Calculated properties

| Formula | Case | Functional | Remark | Result |
|---|---|---|---|---|
| otherwise H-terminated Si(110) | band of the Si-Si stretch of SiH3 bonded to Si (mixed with the motion of the slab's own bonds; Si-Si stretch of SiH2 bonded to two Si; one mode per cell) at the reacting site after the step Si2H6(g) → Si2H5* + H* (at two bonded surface atoms (bare Si and bare Si)), 1.3 nm² cell | rev-vdW-DF2 | the product may have lower forms | bond length averaged over the stretching bonds 2.352 Å |
| α-cristobalite SiO2(101) with 4.9 Si-CH3 per nm² | band of the antisymmetric C-H stretch of CH3 bonded to Si (16 modes per cell), 1.6 nm² cell | r2SCAN+rVV10 | - | bond length averaged over the stretching bonds 1.093 Å; Cartesian interatomic force constant along the bond 30.4 eV/Å² |